Ag$_{3}$Ni$_{4}$W (I4/mmm) was studied in optB88-vdW, where its calculated band gap equals 0.0 eV.
C14H12Cl6Si2 (P-1) (at 1 GPa) was studied in DD-PBE0, where its calculated band gap equals 6.5 eV.
ZrCdN$_{2}$ (I4$_{1}$/amd) ([001] axis strained by +1.5%, remaining dimensions unchanged) was studied in HLE17, where its calculated band gap equals 1.0 eV.
cubic perovskite PbCsCl$_{3}$ was studied in WC, where its calculated band gap equals 2.0 eV.
Within HSE06+D3(BJ), Ag2Se3 (R-3m) is found to have a calculated band gap of 0.0 eV.
Within hybrid DFT (HSE06), CrLiTe$_{2}$ (P-3m1) (collinear up-up-down state) is found to have a calculated band gap of 0.4 eV.
Within N12, CuIn$_{2}$O$_{4}$ (I4/mmm) is found to have a calculated band gap of 0.0 eV.
Within DSH, CHN (I4mm) is found to have a calculated band gap of 11.1 eV.